r²SCAN gives an O atom (bonded to 2 Ga and 2 Zn; 3.50 Å from the defect) at interstitial H (charge -1; as a hydroxyl; nearest metals Zn at 2.5 Å, Zn at 2.6 Å, Ga at 2.9 Å, In at 3.4 Å and Ga at 3.5 Å) in amorphous In-Ga-Zn oxide (In:Ga:Zn = 1:1:2) (remark: such values missed their lab check; a learned potential made the glass; metals trap two of the electrons, and in HSE06 such forms are almost never as stable as charge +1) a quadrupole coupling C_Q of ¹⁷O of 2.78 MHz and a field-gradient asymmetry η of 0.45.
r2SCAN ΔSCF predicts that a Ga atom (neighbours O at 1.83, 1.84, 1.85 and 1.87 Å; nearest metal Ga at 3.18 Å) in amorphous InGaZnO4 of low density (4.75 g/cm³) (defect-free, quenched sample 5) (remark: not checked against measurements; a learned potential made the glass) has a core-level Ga 2p binding-energy shift (relative to its element's mean in the defect-free film) of -0.05 eV.
rev-vdW-DF2//r2SCAN+rVV10 predicts that the reaction Ru(chd)(CO)3 → Ru(chd)(CO)2* + CO* (with further changes of bonds; Ru(chd)(CO)3 = tricarbonyl(1,3-cyclohexadiene)ruthenium) on clean C54-TiSi2(001) (1.57 nm² surface unit cell) (remark: r2SCAN+rVV10 missed its lab check on barriers; other bonds change too; the slab has a lower form) has a transition-state energy (relative to the separated reactants) of -2.25 eV.
r²SCAN predicts that an O vacancy with added 2 H near the interface of orthorhombic Hf0.5Zr0.5O2(100) on amorphous SiO2 (d = 0.3 Å from interface 1, in the o-Hf0.5Zr0.5O2 region) (remark: one site in one model; not checked against measurements) has a passivation reaction energy (negative if exothermic) exchanging atoms with H2 molecules (Fermi level at mid-gap of orthorhombic Hf0.5Zr0.5O2) of -0.39 eV.
r²SCAN predicts that a free-standing 0.57 nm diameter [111] nanowire of Cu (copper) (Fm-3m) (temperature 300 K, axial current flow, 14 atoms in the 1D unit cell) (remark: not checked against measurements) has a ballistic conductance of 2.42 G₀, a ballistic conductance per cross-sectional area of 0.725 ×10¹⁵ S/m², a ratio to the bulk's ballistic conductance per area of 0.648 and a ratio to the bulk's conductivity (at the same constant relaxation time) of 0.331.
RPBE//rev-vdW-DF2 predicts that the reaction Rh(acac)(CO)2* + O* → Rh(CH3C(O)CHC(CH2)O)(CO)2* + OH* on Rh(111) precovered with 7.6 O per nm² (1.57 nm² cell, acac: acetylacetonate) (remark: the layer rearranges into a higher form than its reference, and a lower one may exist; the search may have missed a lower arrangement of the layer; the clean surface's cell may differ in width) has an energy of the transition state less that on the clean surface, both relative to the gas of 3.24 eV.
r2SCAN+rVV10//PBE0-D3(BJ) predicts that the gas-phase reaction Ni(dmap)2 → Ni(dmap) + dmap (dmap: 1-dimethylamino-2-propoxide) (remark: not checked against measurements; a ground state's spin is unsure) has a reaction enthalpy at 298 K of 436.0 kJ/mol.
r2SCAN+rVV10 predicts that the polar o-phase of Hf0.5Zr0.5O2 (Pca2₁) ((111) film under 0% biaxial strain, one quasirandom Hf16Zr16O64 supercell, lowest of the unconstrained polarization-reversal paths found, 32 f.u. reversed) (remark: not checked against measurements) has a switching barrier of 57.8 meV per formula unit.
r²SCAN gives Ru (P63/mmc) (in tension along [2-1-10], other stresses relaxed) (remark: this method missed its lab check) an ideal tensile strength (first peak of the true stress) of 30.9 GPa and a ratio of the ideal strength to the Young's modulus of 0.060.
r2SCAN on r2SCAN+rVV10 geometries gives an N atom (in H4NSi; bonded to 2 H and Si; accepting an H bond from N) of the adsorbed product of the step N-SiH2I* + NH3 → N-SiH2(NH2)* + HI (earlier: SiH2I2 binds at N-H and loses I as HI) on β-Si3N4(0001) (6.0 NH2/nm², 6.0 NH/nm²) (at a coverage of 0.67/nm²) (remark: the product may have lower forms) a Bader charge of N (ground state) of -1.60 e, a Bader charge of N (with the core hole, counting its charge) of -1.39 e and an adsorbate's gain of Bader electrons with the core hole (which overstates the charge transfer) of 0.14.
r²SCAN gives wurtzite GaN co-doped with Mg (8.33% of cation sites) and Si (8.33% of cation sites) ((0001) thin film under -2% biaxial strain, one quasirandom Ga40Mg4Si4N48 supercell, monodomain state) (remark: the same calculation in r2SCAN+rVV10 missed its lab check) a piezoelectric constant d33,f of a clamped film (along its normal) of 1.20 pm/V.
PBE0-D3(BJ)//ωB97X-D3(BJ) predicts that the gas-phase dissociative electron attachment e⁻ + PH2(OMe) → PH2 + OCH3⁻ (remark: not checked against measurements) has a thermochemical threshold energy at 0 K of 1.79 eV.
PBE0-D3(BJ)//ωB97X-D3(BJ) gives the reaction TaF4Cl(g) → TaF3Cl(g) + F(g) (remark: not checked against measurements) a bond dissociation energy at 0 K of 5.77 eV.
ωB97X-D3(BJ) gives gaseous Zn(SiH3)2 (name: bis(silyl)zinc) a Hirshfeld charge on the Zn atom of 0.34 e and a Hirshfeld charge on each silyl ligand of -0.17 e.
ωB97X-D3(BJ) predicts that gaseous SiH3(NSi2H6)⁻ (doublet, anion of: trisilylamine (TSA)) (remark: the ion is at best metastable) has a shortest Si-H distance (center to ligand) of 1.517 Å, a longest Si-H distance (center to ligand) of 1.588 Å, a Si-N distance (center to ligand) of 1.813 Å, a smallest H-Si-H angle (at the central atom) of 97 degrees, a largest H-Si-H angle (at the central atom) of 165 degrees and a smallest H-Si-N angle (at the central atom) of 90 degrees.
optB88-vdW//r2SCAN+rVV10 predicts that the reaction O-H* + HfI4 → O-HfI3* + HI at a full inhibitor layer of butylphosphonic acid (bound by BuPO3H2 + OH* → PC4H10O3* + H2O; 3.3 per nm²), less one molecule per cell, on OH-terminated amorphous HfO2 (6.7 OH nm⁻²) (1.19 nm² surface unit cell) (remark: not checked against measurements; one patch of a glass that a learned potential made) has a reaction energy (from the separated reactants to the separated products) of -0.41 eV.